Simulation summary

formula & space group & system & functional & remark & result \\
\hline
CoAl$_5$Te$_3$O$_{18}$ & C2/m, monoclinic & - & r2SCAN meta-GGA & - & volume 9.6 Å³ per atom \\
SrGe(BO$_3$)$_2$ & R-3, rhombohedral & - & r2SCAN meta-GGA & - & static dielectric constant 9.0 \\
RbHf$_2$Zr$_4$As$_3$Te$_6$ & C2/m, monoclinic & - & r2SCAN meta-GGA & - & spin polarisation of the current, negative for the minority spin 0.00 %; lowest plasma frequency of any direction 0.24 eV; highest plasma frequency of any direction 3.73 eV; resistivity times mean free path 30.6 10⁻¹⁶ Ω m²; resistivity times mean free path, along the best axis 20.3 10⁻¹⁶ Ω m²; root-mean-square Fermi velocity 5.35 10⁵ m/s \\
Sb$_2$O$_3$F$_3$ & Amm2, orthorhombic & - & r²SCAN+rVV10 & - & spin polarisation of the current, negative for the minority spin 0.00 %; root-mean-square Fermi velocity 6.69 10⁵ m/s; lowest plasma frequency of any direction 2.16 eV; resistivity times mean free path 39.8 10⁻¹⁶ Ω m²; resistivity times mean free path, along the best axis 25.8 10⁻¹⁶ Ω m²; resistivity times mean free path, along the worst axis 69.0 10⁻¹⁶ Ω m² \\
Pd2AgHg & Pmmm & - & r2SCAN meta-GGA & - & formation energy -0.17 eV per atom \\
BaSe$_2$ & I4/mcm, tetragonal & - & r²SCAN+rVV10 & - & net magnetic moment 0.00 μB per atom \\
InGeS$_3$ & P-31m, trigonal & - & HSE06 hybrid DFT & - & complexity factor of the holes in HSE06 6.2; hole mass in HSE06, in the lightest direction 0.60 mₑ; hole mass in HSE06, in the heaviest direction 2.40 mₑ; least vertical distance from the holes' band to the next, near its edge, in HSE06 0.41 eV; assured complexity factor of the holes in HSE06 6.2; assured density-of-states mass of the holes in HSE06 4.01 mₑ \\
Na$_2$ScIn$_3$Te$_6$ & P-3m1, trigonal & - & Ziman's formula (on r²SCAN's electron-phonon coupling, with PBEsol's spin-orbit correction) & - & rise of the phonon-limited resistivity with temperature at 300 K in r2SCAN, with any correction for spin-orbit coupling 0.342 % per K \\
RhPt2 & P-3m1 & (0001) surface & r²SCAN+rVV10 & - & work function 5.67 eV \\
Tc₂GaAlSi₂ & P4mm & (102) slab & r2SCAN meta-GGA & may be polar & surface energy 2.32 J/m² \\
Tl$_2$CuBrCl$_2$ & Cmmm, orthorhombic & - & r2SCAN meta-GGA & - & net magnetic moment 0.00 μB per atom \\
Ca$_3$Sb$_2$ & Pnma, orthorhombic & temperature: 900, bands: hse06, carriers: holes, doping: 19 & strained cells' levels (r²SCAN, without spin-orbit coupling) & - & holes' deformation potential 2.5 eV \\